Pd₄Mg₈Ca in I4/mmm, No. 139; DFT (r2SCAN); bulk modulus B 69 GPa
TiNb3O6 in R-3; perturbation theory (r²SCAN); ε_∞ (AMSET input) 9.4
AlSrSiN₃ in P2₁, No. 4; DFT (r2SCAN); shear modulus G 102 GPa; Young's modulus E 255 GPa
AlFe₆Ge in P4/mmm, No. 123; DFT (r2SCAN); maximum on-site magnetic moment 2.70 μ_B; saturation magnetic polarisation J_s 1.80 T; modulus of the electron spin polarization P(E_F) 34 %; energy advantage of parallel spin alignment over the best alternative arrangement 47 meV per magnetic atom
Sb₈S₃ in R3̄m, No. 166; r²SCAN+D4, with independent particles; thin-film extinction coefficient (k) at λ = 193 nm 1.73; film refractive index at 193 nm 0.81
Sn₃Zr₅ in P6₃/mcm, No. 193; DFT (PBEsol); bulk modulus B 114 GPa
Mg8V5O16 in C2/m; r²SCAN+U; formation energy from the elements -2.7 eV atom⁻¹
UNiBa₂O₆ in Fm3̄m, No. 225; r²SCAN+U; mean free path at which the normalized cumulative κ_ph reaches 0.5 at 300 K in r²SCAN+U BTE calculations 8.8 nm; four-phonon scattering fraction for heat-carrying modes at 300 K from the Boltzmann transport equation with r2SCAN+U 12.8 %
huntite-type YGa3(BO3)4 in R32; DFT (r2SCAN); κ_L along a at 300 K (BTE, r2SCAN) 4.08 W/m-K; b-axis κ_l at T = 300 K obtained by solving the BTE with the r²SCAN functional 4.08 W/m-K; lattice thermal conductivity κ_L in the c direction at 300 K from the phonon BTE with the r2SCAN functional 5.30 W/m-K; Λ_50 at 300 K (phonon BTE, r2SCAN) 9.5 nm; average lattice thermal conductivity κ_L at 300 K without isotope scattering (Boltzmann transport equation, r2SCAN) 4.54 W/m-K; proportion of heat-carrying phonon scattering due to four-phonon interactions in an r2SCAN BTE calculation at 300 K 15.0 %
InZnSr₃ in Cmcm, No. 63; DFT (r2SCAN); phonon-limited resistivity at 300 K along the most conductive direction (r2SCAN, with any spin-orbit correction) 61.49 μΩ·cm
ScTe (scandium monotelluride) in P6₃/mmc, No. 194, (202̄3) surface; DFT (r2SCAN) (remark: perhaps lowered by a distortion); E_surf 0.7 J/m^2
BaRb₄OF₄ in I4/m, No. 87; DFT (r2SCAN); volume per atom 32 Å³/atom
Sn₂CuSb₃(1 1 1̄) surface in Cc, No. 9; r²SCAN+rVV10; E_surf 0.6 J/m^2
Ti4MoTe4 in I4/m; r²SCAN+rVV10; formation energy from the elements -0.8 eV atom⁻¹
NiHf₅Sb₃(0001) surface in P6₃/mcm, No. 193, without spin polarization; DFT (r2SCAN); E_surf 1.5 J/m^2
Ti₃C₂As in P6₃/mmc, No. 194; DFT (r2SCAN); relative spread of the superconducting gap over the Fermi surface (r2SCAN, with any SOC correction) 33 %; intrinsic London penetration depth from r²SCAN, with any correction for spin-orbit coupling 71 nm; clean-limit coherence length (r2SCAN, with any SOC correction) 16 nm; λ_ep⟨(ħω)²⟩ in r²SCAN, including any correction for spin–orbit coupling 1351 meV²; logarithmically averaged phonon energy ħω_log 28.4 meV
Mg6Cd3Tl in P21/m; DFT (r2SCAN); current spin polarization P (majority minus minority) 0.00 %; lowest plasma frequency ω_p along any direction 4.65 eV; highest Drude plasma frequency along any direction 5.37 eV; resistivity–MFP product 17.0 10⁻¹⁶ Ω m²; product of bulk resistivity and mean free path along the most favourable axis 15.2 10⁻¹⁶ Ω m²; ρ_0λ along the worst transport axis 20.0 10⁻¹⁶ Ω m²
AlNi₂Ho₂(1 1 2) surface in Immm, No. 71, without spin polarization; DFT (r2SCAN); E_surf 1.4 J/m^2
chalcopyrite CuGaTe2 in I-42d; HSE06+D3; formation energy from the elements -0.3 eV atom⁻¹; vs measured: formation enthalpy -168.2 kJ/mol
AgHg2InTe4 in I-42m; hybrid DFT (HSE06); calculated minimum vertical gap between the valence and conduction bands 0.47 eV
Pt2PdSi in Cmcm; isotropic Eliashberg theory in r²SCAN; isotropic Eliashberg T_c (r2SCAN) 0.2 K
TaNiO₄ in I4₁md, No. 109; DFT (r2SCAN); volume per atom 11 Å³/atom
In₂CaP₂ in P6₃/mmc, No. 194, temperature: 600, bands: hse06, carriers: holes, doping: 19; strained cells' stresses (r²SCAN+rVV10); AMSET input longitudinal modulus 116 GPa
AuPd₂Hf₂ in I4/mmm, No. 139; DFT (r2SCAN); bulk modulus B 168 GPa
ZrSn2 in Fddd; the Boltzmann equation for a metal (on r²SCAN's electron-phonon coupling, with PBEsol's spin-orbit correction); r2SCAN electron mean free path at 300 K, including any spin-orbit correction 12.4 nm; phonon-limited electrical resistivity at 300 K 16.23 μΩ·cm; r2SCAN resistivity of a square wire of width 8 nm at 300 K, including any spin-orbit correction 34.2 μΩ·cm; r2SCAN Drude scattering time τ of electrons at 300 K, including any SOC correction 14.1 fs; ratio of worst-direction to best-direction resistivity in r2SCAN, after any SOC correction 1.20; phonon-limited resistivity at 300 K along the most conductive direction (r2SCAN, with any spin-orbit correction) 15.02 μΩ·cm
SnFeMg₃₀O₃₂ in P4/mmm, No. 123; r²SCAN+U (remark: without scattering by spins); κ_L along a at 300 K (BTE, r2SCAN+U) 8.54 W/m-K; κ_lat,b (300 K, BTE, r²SCAN+U) 8.54 W/m-K; r²SCAN+U Boltzmann transport lattice thermal conductivity κ_lat along [001] at 300 K 10.22 W/m-K; lattice thermal conductivity along the most conductive direction at 300 K (BTE, r2SCAN+U) 10.22 W/m-K; average κ_L at 300 K without isotope scattering (r2SCAN+U, phonon BTE) 9.31 W/m-K
Mn₂Cu₃Ca₄O₄S₄(0 1 1) surface in Ibam, No. 72; DFT (r2SCAN); E_surf 0.9 J/m^2
CdMg₂O₃ in P3̄m1, No. 164, gap: HSE06, wavelength: 589, thickness: 500; r²SCAN with independent particles and HSE06's gap, where absorption reaches 1 per μm (remark: by direct transitions alone, 0.35 eV above the indirect gap); photon energy at which the absorption coefficient reaches 1 μm⁻¹ 4.15 eV
In₂Se₅ in C2/c, No. 15; a calculation of effective masses (r²SCAN on HSE06+D3's structure, without spin-orbit coupling); electron density-of-states effective mass 0.51 m_0; density of states effective mass of holes m_dh 2.18 m_0; average hole effective mass 1.99 m_0; minimum energy separation to the next conduction band for states near the CBM 0.00 eV; smallest principal value of the conduction-band effective mass tensor 0.23 m_0; electron effective mass in the heaviest direction 0.98 m_0
Suzuki-type MgLi₆Br₈(1 0 0) surface in Fm3̄m, No. 225; DFT (r2SCAN); E_surf 0.2 J/m^2
GaAuZnSe₃ in Cm, No. 8; hybrid DFT (HSE06); min[E_CB2(k) − E_CB1(k)] for k near the CBM (HSE06, up to 5 eV) 2.09 eV
Cu₂Y₂O₅ in Pnma, No. 62; Boltzmann equation in r²SCAN+U; coherence fraction κ_C/κ_L at 300 K (r2SCAN+U, BTE) 6.91 %; mean fractional phonon linewidth ⟨Γ/ω⟩ at T = 300 K from r²SCAN+U 2.4 %